Formula; Symmetry; experimental value; Functional; Remark; Result
LiBaH3; Pm-3m; density = 3.756 g/cm³ (perovskite, X-ray powder diffraction); r2SCANh; -; "theoretical Eg (direct) 3.77 eV; calculated density 3.84 g/cc; ΔE vs. competing phases -58 meV/atom"
F6 N1 O2 Sb1; Cmmm; -; DFT-HSE06; -; theoretical Eg (direct) 5.82 eV
Dy6ReO12; R-3; -; DFT-HSE06; 4f levels left out; theoretical Eg (direct) 1.64 eV
Cl1 Cs2 H2 O6 P2 Sc1; P-3m1; -; DFT-HSE06; -; theoretical Eg (direct) 6.51 eV
Fe8 S10 Tl5; I4/m; -; DFT-r2SCAN; -; theoretical Eg (direct) 0.32 eV
Fe2 Ir2 Si1 Ti2 Zn1; R-3m; -; DFT-r2SCAN; -; theoretical Eg (direct) 0.20 eV
B2 Be1 O4; Cc; -; DFT-HSE06; -; theoretical Eg (direct) 9.89 eV
Al1 As2 Li1 Si7; P3m1; -; DFT-HSE06; -; theoretical Eg (direct) 0.50 eV
Cd3 Cs2 Te4; P2/c; Cd3 Cs2 Te4 (Ibam): band gap = 2.45 eV (single crystal, direct, undoped); DFT-HSE06; -; theoretical Eg (direct) 2.48 eV
Mg2TaCu3As4; P-42m; -; HSEsol; -; "theoretical Eg (direct) 1.90 eV; theoretical Eg^SOC 1.25 eV; calculated density 5.93 g/cc; ΔE vs. competing phases 123 meV/atom"
O4 Pb2 Ti1; P4_2/mbc; -; DFT-r2SCAN; -; theoretical Eg (direct) 2.31 eV
Ge1 S1 Se1; Pnna; -; DFT-HSE06; -; theoretical Eg (direct) 1.63 eV
Ca1 O4 Rh2; P4_122; -; DFT-HSE06; -; "theoretical Eg (direct) 3.33 eV; theoretical Eg^SOC 3.28 eV"
AlTe; R-3m; -; DFT-HSE06; -; "theoretical Eg (direct) 2.25 eV; theoretical Eg^SOC 1.51 eV"
SnGeS2; P21/c; -; DFT-HSE06; -; theoretical Eg (direct) 1.71 eV
Ba1 La1 O13 Si3 Y3; P2_1; -; DFT-HSE06; -; "theoretical Eg (direct) 6.38 eV; theoretical Eg^SOC 6.38 eV"